{"formula": "VAl3O6", "sg": "No. 2", "xc": "r²SCAN+U", "net magnetization [μB/atom]": 0.00}
{"formula": "WO3 (tungsten trioxide)", "sg": "No. 46", "xc": "hybrid DFT (HSE06)", "remark": "with a line 89% as strong at 84 cm⁻¹", "position of the strongest Raman peak above 50 cm⁻¹ (HSE06) [1/cm]": 818}
{"formula": "Li6NaRbSi8O20", "sg": "No. 1", "xc": "r²SCAN+rVV10", "net magnetization [μB/atom]": 0.00}
{"formula": "Sn2InS6", "sg": "No. 164", "xc": "r²SCAN+rVV10", "incompressibility [GPa]": 32}
{"formula": "Ag2MoO4 (silver molybdate)", "sg": "No. 70", "xc": "DD-r²SCANH with spin-orbit coupling", "difference between the lowest direct and fundamental band gaps (E_dir − Eg) in DD-r2SCANH [eV]": 0.00}
{"formula": "ZnSn2O5", "sg": "Cmcm", "case": "(110) surface", "xc": "DFT (r2SCAN)", "surface energy [J m-2]": 0.90}
{"formula": "Ba2CaB2N4", "sg": "R-3m", "case": "(01-12) surface", "xc": "r²SCAN+rVV10", "surface energy [J m-2]": 1.19}
{"formula": "Sr4LiB3N6", "sg": "No. 229", "xc": "DFT (r2SCAN)", "net magnetization [μB/atom]": 0.00}
{"formula": "Ru2Tl2O7 pyrochlore", "xc": "DFT (r2SCAN)", "decomposition energy per O2 released [eV per molecule]": 0.91}
{"formula": "Zr2OsIrSb2", "sg": "P-4m2", "xc": "DFT (r2SCAN)", "E_form [eV/atom]": -0.79}
{"formula": "SnLi2GeS4", "sg": "No. 8", "xc": "HSE06 with spin-orbit coupling", "calculated VBM–CBM gap [eV]": 2.67}
{"formula": "Co3Ti2Si", "sg": "No. 194", "case": "(11-22) surface", "xc": "DFT (r2SCAN)", "surface energy [J m-2]": 2.50}